Calculated properties

We ran DFT-r2SCAN on ordered Mg₀.₇₅Zn₀.₂₅O(1 1 0) surface (Pm3̄m) and found that its surface energy is 1.61 J/m².